{"compound": "Pt3Ni5Ge2Si2", "space_group": "P3m1", "system": "substitutional Zn impurity at the Pt site (next to 3 Ge, 3 Ni, 3 Pt and 1 Si), 11.1% Zn substitution", "method": "PBEsol", "lattice parameter a [Å]": 3.911, "c lattice constant [Å]": 11.86, "mean dopant–neighbour distance over the 10 closest atoms [Å]": 2.706, "relative change in volume per atom [%]": 1.617}
{"compound": "strontium copper arsenide SrCu2As2", "space_group": "Fmmm", "method": "revTPSS", "electronic DOS in a window of about ±0.4 eV centered on the Fermi energy [states/eV per atom]": 0.373}